the reaction MoCl4(g) + 4/3 NH3(g) → Mo(s) + 2/3 N2(g) + 4 HCl(g)
functional: ωB97M-V with measured sublimation enthalpies
remark: this method missed its lab check
enthalpy change of the reaction at 298 K: 0.20 eV

the reaction 1/2 [RuF5]2(g) + 5/2 HCHO(g) → Ru(s) + 5/2 CO(g) + 5 HF(g)
functional: ωB97M-V with measured sublimation enthalpies
remark: this method missed its lab check
enthalpy change of the reaction at 298 K: -4.77 eV

the reaction IrH(CO)4(g) + 9/4 O2(g) → Ir(s) + 4 CO2(g) + 1/2 H2O(g)
functional: CCSD(T) with measured sublimation enthalpies
enthalpy change of the reaction at 298 K: -11.26 eV

the reaction Rh(acac)(CO)2(g) + 21/2 O3(g) → Rh(s) + 4 CO2(g) + 3 CO(g) + 21/2 O2(g) + 7/2 H2O(g), acac: acetylacetonate
functional: CCSD(T) with measured sublimation enthalpies
enthalpy change of the reaction at 298 K: -37.64 eV